- NbCrSe₄ [P2/m]: r²SCAN+rVV10 elastic stiffness constant C46 -0.1 GPa
- In₄Zn₂Sc₃ [C2/m]: r2SCAN elastic stiffness constant C46 4.3 GPa
- IrBiCa₂O₆ [R-3]: r2SCAN elastic stiffness constant C11 242 GPa, elastic stiffness constant C12 117 GPa, elastic stiffness constant C13 80.0 GPa, elastic stiffness constant C33 157 GPa, elastic stiffness constant C44 44.4 GPa, elastic stiffness constant C14 -13.6 GPa
- Zr₇N₈ [P-1]: r2SCAN elastic stiffness constant C45 -12.5 GPa, elastic stiffness constant C46 5.4 GPa, elastic stiffness constant C56 3.7 GPa
- BaNiZn2 [Cmcm]: r2SCAN elastic stiffness constant C11 98.8 GPa, elastic stiffness constant C12 28.9 GPa, elastic stiffness constant C13 45.7 GPa, elastic stiffness constant C22 72.2 GPa, elastic stiffness constant C23 28.8 GPa, elastic stiffness constant C33 83.2 GPa
- Ir₄PrB₄ [P4₂/n]: r2SCAN elastic stiffness constant C11 342 GPa, elastic stiffness constant C12 177 GPa, elastic stiffness constant C13 191 GPa, elastic stiffness constant C33 420 GPa, elastic stiffness constant C44 89.5 GPa, elastic stiffness constant C66 94.9 GPa
- CoLaS₃ [Pnma]: r2SCAN elastic stiffness constant C44 58.4 GPa, elastic stiffness constant C55 45.7 GPa, elastic stiffness constant C66 70.3 GPa
- Rb2HAsO4·2H2O [P21/c]: r2SCAN elastic stiffness constant C46 1.6 GPa
- InLaBaO₄ [P2₁/c]: r2SCAN elastic stiffness constant C44 41.8 GPa, elastic stiffness constant C55 54.7 GPa, elastic stiffness constant C66 32.2 GPa, elastic stiffness constant C15 -3.7 GPa, elastic stiffness constant C25 2.6 GPa, elastic stiffness constant C35 10.7 GPa
- Ga₂InBa₂As₄ [C2/m]: r²SCAN+rVV10 elastic stiffness constant C11 66.1 GPa, elastic stiffness constant C12 44.7 GPa, elastic stiffness constant C13 27.9 GPa, elastic stiffness constant C22 75.0 GPa, elastic stiffness constant C23 34.7 GPa, elastic stiffness constant C33 83.3 GPa
- Al₅Cu₄Ni [C2/m]: r2SCAN elastic stiffness constant C46 14.8 GPa
- Sn₄Ga₂Ba₃ [C2/m]: r2SCAN elastic stiffness constant C46 2.0 GPa
- Ni₉Y₂Sr [R-3m]: r2SCAN elastic stiffness constant C11 196 GPa, elastic stiffness constant C12 104 GPa, elastic stiffness constant C13 84.5 GPa, elastic stiffness constant C33 225 GPa, elastic stiffness constant C44 55.2 GPa, elastic stiffness constant C14 12.0 GPa
- Ca₄Te₃S [P2/c]: r²SCAN+rVV10 elastic stiffness constant C44 36.7 GPa, elastic stiffness constant C55 37.3 GPa, elastic stiffness constant C66 30.4 GPa, elastic stiffness constant C15 -9.7 GPa, elastic stiffness constant C25 9.2 GPa, elastic stiffness constant C35 0.1 GPa
- SnZn₄Ag₃Ba₂ [P-4m2]: r2SCAN elastic stiffness constant C11 76.8 GPa, elastic stiffness constant C12 27.5 GPa, elastic stiffness constant C13 47.2 GPa, elastic stiffness constant C33 67.6 GPa, elastic stiffness constant C44 15.7 GPa, elastic stiffness constant C66 8.2 GPa
- RuCo₃La₂Si₄ [P-4m2]: r2SCAN elastic stiffness constant C11 246 GPa, elastic stiffness constant C12 76.1 GPa, elastic stiffness constant C13 76.6 GPa, elastic stiffness constant C33 137 GPa, elastic stiffness constant C44 89.6 GPa, elastic stiffness constant C66 89.4 GPa